{"compound": "CH3CH(CH3)O* dissociation to CH3C(CH3)O* + H* at the (0001) surface of ruthenium", "method": "harmonic transition-state theory on optB88-vdW//rev-vdW-DF2", "remark": "the same calculation in rev-vdW-DF2 missed its lab check on barriers", "log10 of the forward rate constant in s⁻¹ at 200 °C": 5.4, "log10 of the forward rate constant in s⁻¹ at 300 °C": 6.8, "log10 of the forward rate constant in s⁻¹ at 400 °C": 7.7, "log10 of the reverse rate constant in s⁻¹ at 300 °C, per site at unit coverages": 7.5}
{"compound": "the reaction MoO2I2* + H* → MoO2I* + HI* on Mo(110) precovered with 10.7 H per nm²", "system": "1.12 nm² cell", "method": "harmonic transition-state theory on r²SCAN+rVV10//rev-vdW-DF2", "remark": "the same calculation in rev-vdW-DF2 missed its lab check on clean surfaces' barriers; it may split as it lands; only an estimate, as no saddle converged; may be too fast, as any rise to the separated fragments isn't counted", "log10(k_f/s⁻¹) at 200 °C, per site at unit coverages": -14.1, "log10(k_f/s⁻¹) at 300 °C, per site at unit coverages": -9.3, "log10(k_f/s⁻¹) at 400 °C, per site at unit coverages": -5.9}